First-principles data

Formula; Space group; Method; Remark; Result
NiAs2O4; P42/mbc; r2SCAN+U; -; "maximum local moment m_max 1.70 μB; saturation magnetisation μ_0M_s 0.00 T; ferromagnetic stabilization energy relative to the lowest competing magnetic order -7 meV per magnetic atom"
Ta2RuAu; Fm-3m, No. 225; r2SCAN; the magnetic order is undecided; "maximum local moment m_max 0.75 μB; saturation magnetisation μ_0M_s 0.00 T; magnitude of the spin polarisation of the Fermi-level density of states 0.00 %; ferromagnetic stabilization energy relative to the lowest competing magnetic order -1 meV per magnetic atom"
HoCdMnScO6; P-1, No. 2; r2SCAN+U; 4f moments left out; "maximum local moment m_max 2.62 μB; saturation magnetisation μ_0M_s 0.00 T; ferromagnetic stabilization energy relative to the lowest competing magnetic order -3 meV per magnetic atom"
Fe24AsS23; P4mm, No. 99; r2SCAN; -; "maximum local moment m_max 2.96 μB; saturation magnetisation μ_0M_s 0.00 T; magnitude of the spin polarisation of the Fermi-level density of states 0.00 %"
Mn2HfSe4; P2/m, No. 10; r2SCAN+rVV10; -; "maximum local moment m_max 4.30 μB; saturation magnetisation μ_0M_s 0.00 T; ferromagnetic stabilization energy relative to the lowest competing magnetic order -190 meV per magnetic atom"
NiFe2F8; C2, No. 5; r2SCAN+U; -; "maximum local moment m_max 4.03 μB; saturation magnetisation μ_0M_s 0.00 T; ferromagnetic stabilization energy relative to the lowest competing magnetic order -108 meV per magnetic atom"
ordered SrFeAs1.5P0.5; Pm, No. 6; r2SCAN; -; "maximum local moment m_max 2.79 μB; saturation magnetisation μ_0M_s 0.00 T; ferromagnetic stabilization energy relative to the lowest competing magnetic order -267.3 meV per magnetic atom"
HfMnZn2; Fm-3m, No. 225; r2SCAN; -; "maximum local moment m_max 3.73 μB; saturation magnetisation μ_0M_s 0.61 T; magnitude of the spin polarisation of the Fermi-level density of states 28 %; ferromagnetic stabilization energy relative to the lowest competing magnetic order 11 meV per magnetic atom"
BaNi2TiO6; Cm, No. 8; r2SCAN+U; -; "maximum local moment m_max 1.69 μB; saturation magnetisation μ_0M_s 0.05 T; magnitude of the spin polarisation of the Fermi-level density of states 100 %; ferromagnetic stabilization energy relative to the lowest competing magnetic order -41 meV per magnetic atom"
AgCd2FeTe4; I-42m, No. 121; r2SCAN+rVV10; -; "maximum local moment m_max 3.56 μB; saturation magnetisation μ_0M_s 0.00 T; ferromagnetic stabilization energy relative to the lowest competing magnetic order -99 meV per magnetic atom"
HfV4O6; Pnma, No. 62; HSE06; -; "maximum local moment m_max 2.12 μB; saturation magnetisation μ_0M_s 0.00 T; ferromagnetic stabilization energy relative to the lowest competing magnetic order -368 meV per magnetic atom"
Ca2ReO4; Pbca, No. 61; HSE06; -; "maximum local moment m_max 1.37 μB; saturation magnetisation μ_0M_s 0.00 T; ferromagnetic stabilization energy relative to the lowest competing magnetic order -192 meV per magnetic atom"